{"formula": "ring cleavage of surface-bound cyclo[CCCH(O)CHCHCH] to give the open-chain species CHCHCHCCCHO* on Rh(211)", "xc": "rev-vdW-DF2", "remark": "this method missed its lab check", "energy barrier for the surface reaction from the adsorbed initial state [eV]": 0.90}
{"formula": "Si-O bond breaking by OH⁻ in the water-solvated Si(OSiH3)(CH3)2-OSiH3 cluster model of a low-permittivity organosilicate", "case": "3 added explicit waters, c(etchant) = 1 mol/L, along the associative path", "xc": "PBE0-D3(BJ)/SMD//B3LYP-D4", "remark": "this method missed its lab check; the change with temperature is unreliable", "decadic logarithm of the Eyring–Polanyi rate per bond in s⁻¹ at 80 °C with etchant at 1 mol dm⁻³": 0.7}
{"formula": "a-In–Ga–Zn–O with cation ratio In:Ga:Zn = 2:1:2", "case": "H atom (neighbours Zn at 1.74 Å (which has 4 O), Zn at 1.95 Å (4 O); nearest O at 2.37 and 2.44 Å) with the most spin in its sphere at interstitial H (charge 0; as H on metal; nearest metals Zn at 1.7 Å, Zn at 2.0 Å, In at 3.1 Å, Ga at 3.1 Å and Zn at 3.3 Å)", "xc": "HSE06 on r2SCAN geometries", "remark": "a learned potential made the glass; the structure isn't a minimum in HSE06; this form is never the stable one in HSE06", "s contribution to the local spin moment in the PAW sphere [electrons]": 0.222}
{"formula": "CH3Cl(a) → CH3(a) + Cl(a) on the (110) face of CsCl-prototype RuSi terminated by both Ru and Si", "xc": "harmonic transition-state theory on r2SCAN+rVV10//rev-vdW-DF2", "remark": "the same calculation in rev-vdW-DF2 missed its lab check on barriers", "log10(kf/s⁻¹) at 200 °C": 1.3, "log10(kf/s⁻¹) at 300 °C": 3.4, "log10(kf/s⁻¹) at 400 °C": 4.9, "log10 kb (s⁻¹ per site, unit coverages) at 300 °C": -1.6, "log10 γ at 300 °C, γ = reaction probability per gas-surface collision": -7.0}
{"formula": "Al0.75Sc0.25N:In (8.33 cat%), layered hexagonal structure with the layers fixed flat", "case": "stress-free, Al32Sc12In4N48 SQS supercell, one configuration", "xc": "r2SCAN+rVV10", "remark": "not checked against measurements", "total energy difference with respect to the wurtzite phase [meV per formula unit]": 148.3}
{"formula": "a free-standing (010) film of 6 cation layers cut from antipolar orthorhombic (Pbca) Hf0.5Zr0.5O2", "case": "indexed on a 10.0 × 5.2 × 5.1 Å cell, Hf and Zr in alternate planes, with 5 H2O taken up on each face per 51 Å² cell", "xc": "r2SCAN+rVV10", "remark": "not checked against measurements; some molecules are loosely bound and turn easily; sensitive to the arrangement of H", "mean Bader charge of H2O bound to no cations (at the face with the lower vacuum level) [e]": -0.02}
{"formula": "breithauptite (nickel monoantimonide)", "xc": "TASK", "remark": "not checked against measurements", "resistivity–mean free path product for transport along a, constant-λ approximation [×10⁻¹⁶ Ω m²]": 9.90, "ρλ along the c axis at constant λ [×10⁻¹⁶ Ω m²]": 10.4, "ρλ averaged over directions at constant λ [×10⁻¹⁶ Ω m²]": 10.1}
{"formula": "gas-phase negative ion formation via e⁻ + SiFCl2 → SiCl2⁻ + F", "xc": "r2SCAN-D4//ωB97X-D3(BJ)", "remark": "not checked against measurements", "thermodynamic threshold (T = 0 K) [eV]": 3.55}
{"formula": "(Ca, Sn)-codoped w-GaN with Ca on 8.33% and Sn on 8.33% of cation sites", "case": "cell and ions relaxed to zero stress, one Ga40Ca4Sn4N48 SQS cell, single ferroelectric domain", "xc": "DFT-LDA", "remark": "the same calculation in r2SCAN+rVV10 missed its lab check", "piezoelectric modulus d33 [pm/V]": 4.8, "piezoelectric modulus d31 [pm/V]": -2.3, "piezoelectric modulus d15 [pm/V]": -4.7, "piezoelectric strain coefficient d33,f of a laterally clamped film, along c [pm/V]": 3.26}
{"formula": "polar dissociation of an isolated CH3CO molecule to CO⁺ and CH3⁻ by electron impact", "case": "parent molecule: acetyl radical", "xc": "r2SCAN-D4//ωB97X-D3(BJ)", "remark": "not checked against measurements", "thermodynamic threshold (T = 0 K) [eV]": 14.62}
{"formula": "Mo(110), with half a layer of O in threefold hollows (2×1)", "case": "O atom (bonded to C, and to Mo of the surface) of intact adsorbed CO2, coverage 0.89 per nm²", "xc": "r2SCAN ΔSCF on r2SCAN+rVV10 geometries", "O 1s core-level binding energy relative to EF (calibrated against one experimental peak) [eV]": 530.51}
{"formula": "Ir(111), with a quarter layer of O in fcc hollows (2×2)", "case": "surface Ir atom (bonded to 9 Ir, and to 2 C of the adsorbate; 1.0 Å below the adsorbate-free surface's top heavy atom) beside intact adsorbed C2H4, coverage 0.98 per nm²", "xc": "PBEsol ΔSCF on r2SCAN+rVV10 geometries", "Ir 4f7/2 core-level binding energy relative to EF (calibrated against one experimental peak) [eV]": 60.51, "Ir 4f7/2 binding energy shift relative to the substrate peak [eV]": -0.30}
{"formula": "monoclinic hafnium dioxide", "case": "hafnium-site tantalum (Ta_Hf), in the q = +1 charge state", "xc": "HSE", "separation between tantalum and its 6th closest neighboring oxygen atom [Å]": 2.17, "Ta–O stretching force constant for the 6th nearest O atom [eV/Å²]": 1.2, "separation between tantalum and its 7th closest neighboring oxygen atom [Å]": 2.19, "Ta–O stretching force constant for the 7th nearest O atom [eV/Å²]": -1.4}
{"formula": "monoclinic gallia", "case": "oxygen-site nitrogen (N_O), charge 0, spin 1/2, on the O site with 3 Ga at a mean 1.87 Å, about Cs symmetry, nucleus: Ga with 4 O at 1.83 to 1.86 Å, 3.39 Å from the atom with the most spin, mean of 2 alike", "xc": "r2SCAN on HSE06 geometries", "N↑ − N↓ in the atom's Voronoi cell [electrons]": -0.001}
{"formula": "OH adlayer on the Si-terminated CoSi2 (111) facet", "case": "surface cell area 1.12 nm²", "xc": "rev-vdW-DF2", "remark": "the surface itself rearranges; lies above a mixture of thinner and denser layers in rev-vdW-DF2; the thin slab's top layer has slid", "Φ(θ = 5.4 nm⁻²) [eV]": 4.79, "mean net charge per adsorbate from Bader analysis, coverage 5.4 per nm² [e]": -0.80, "Φ(θ = 8.1 nm⁻²) [eV]": 4.70, "mean net charge per adsorbate from Bader analysis, coverage 8.1 per nm² [e]": -0.80, "Φ(θ = 9.9 nm⁻²) [eV]": 4.72, "mean net charge per adsorbate from Bader analysis, coverage 9.9 per nm² [e]": -0.79}
{"formula": "an extra La atom in amorphous silicon oxycarbide with 9% C and no H", "case": "charge 0, mean over cells' lowest sites", "xc": "DD-PBE0 on r2SCAN geometries", "remark": "not checked against measurements; the glass is a bond-switching model", "solution energy with a gas-phase La atom as reference [eV]": -4.36}